Calculated properties

[PBE] Sn2Ge2SSe3 [R3m], neutral S on the Sn site (next to 3 Se), 32-atom supercell: avg. 1NN radial relaxation around the defect (+ outward, − inward) = 0.053 Å, greatest distance moved by any host atom = 0.271 Å